compound & space group & system & method & remark & net moment [μB per atom] & experimental value \\
\hline
VRuIr₂O₈ & Immm & - & TM & - & 0.08 & - \\
Fe₂IrAl₃ & P4/mmm & - & LDA & - & 0.17 & - \\
Mn₃ZnO₄ & P4̄3m & - & r2SCAN+rVV10 & not the ground state & 1.88 & - \\
NiPtCl₆ & R3̄ & - & optB86b-vdW & - & 0.26 & - \\
CrMn₂Ni & Fm3̄m & +2.4% biaxial strain in the (001) plane & PBEsol+SOC & doubtful & 1.03 & - \\
Nb₆Mo₄CoRu & I4/mmm & - & LDA & - & 0.00 & - \\
BaSrLaRuO₆ & R3 & - & PBEsol+SOC & not the ground state & 0.30 & - \\
ZrCuAl & Imma & - & AM05 & doubtful: a missing or small moment may come from starting with too little spin, or none & 0.00 & - \\
InFeF₆ & P1̄ & -1% uniaxial strain along [11-20] & HSE06 & - & 0.00 & - \\
CrPd4Au & Pmmm & - & HSE06 & - & 0.68 & - \\
ordered Co₂Si₀.₇₅Ge₀.₂₅ & Pm3̄m & - & r2SCAN & doubtful & 0.38 & - \\
Mn₂FeAl & P4/mmm & on the lattice of Mn2FeGa & PBEsol & - & 1.36 & - \\
CrTiSi₃C₅ & P3m1 & - & WC & - & 0.20 & - \\
Ba₂LaRuO₆ & R3̄ & -2% uniaxial strain along [11-20] & r2SCAN & not the ground state & 0.30 & - \\
Zr₂TiFe₃ & R3̄m & - & mTASK & doubtful & 0.60 & - \\
FePd₃ & I4/mmm & - & OFR2 & - & 1.02 & FePd3 (Cu3Au type (L1_2), Pm-3m): saturation moment per atom = 0.975 μB \\
ZrPtCoZn & I4̄m2 & - & WC & - & 0.25 & - \\
Fe₄Ni₅ & I4/mmm & - & r2SCAN+SOC & - & 1.70 & - \\
BaCu3O4 & Cmmm & +2% biaxial strain in the (010) plane & PBEsol & - & 0.06 & - \\
Ag₂TiCrS₄ & P2/m & on the lattice of Na2TiCrS4 & HSE06 & - & 0.50 & - \\
Y₂VCu₃ & R3̄m & - & LDA & - & 0.49 & - \\
V₂PtS₄Se₂ & C2/m & - & r2SCAN & - & 0.25 & - \\
Ba2CrO4 & I4/mmm & on the lattice of Ba2MoO4 & PBEsol & - & 0.29 & - \\
L12 Mn₃Pt & - & - & r2SCAN & - & 3.07 & - \\
NaMoCl₆ & R3̄ & +1% uniaxial strain along [0001] & PBEsol & - & 0.12 & - \\
TiIrCoAl & F4̄3m & on the lattice of HfIrCoAl & MN12-SX & - & 0.25 & - \\
CoAl₇ & Fm3̄m & on the lattice of CoPd7 & LDA (VWN) & - & 0.00 & - \\
EuP2O4I & P4/mmm & - & HSE06 & - & 0.75 & - \\
Co₂NiIn₂ & R3m & on the lattice of Co2NiAl2 & optPBE-vdW & - & 0.35 & - \\
Nb₃Fe₂Pd & P4/mmm & - & HSEsol & - & 0.69 & - \\
CsGdS₂ & P6₃/mmc & - & MS-B86bl & - & 1.75 & - \\
Hf₂VC & P6₃/mmc & - & r2SCAN+D3(BJ) & - & 0.39 & - \\